Computed values

[revTPSS] tetragonal PbCaNb2O6 in P4/mmm, #123: density of states within about 0.2 eV of the Fermi level = 0.323 states/eV per atom
[r2SCAN] monoclinic SnMoSe4 in P2/m, #10: density of states within about 0.2 eV of the Fermi level = 0.496 states/eV per atom
[LDA] trigonal SnPtSe4 in P-3m1, #164, with the lattice vectors of VPtSe4: density of states within about 0.2 eV of the Fermi level = 0.211 states/eV per atom
[AM05] Heusler Ni2MnSb: density of states within about 0.2 eV of the Fermi level = 0.540 states/eV per atom, mean Fermi velocity = 4.555 10⁵ m/s, spin polarisation near the Fermi level = -10.76 %, largest spin moment on one atom = 3.468 μB